* K4Cu2AsSb (space group Amm2), Ge substituting for As, 1 in 4: r2SCAN+rVV10 net spin moment of the cell 1 μB, largest spin moment on one atom 0.170 μB
* Sr3HfGe2O9 (space group P-3m1), gallium-on-germanium substitution (Ga_Ge), 1 of 6 replaced: r2SCAN meta-GGA largest spin moment on one atom 0.059 μB
* (10-10) CePd2In surface (space group P63/mmc), thickness t = 11.9 Å: PET-OMat-S (machine-learned potential) surface energy 1.07 J/m2
* (110) Cs2Ni3Te4 surface (space group Fmmm), thickness t = 5.7 Å: DFT (PBEsol) work function 2.87 eV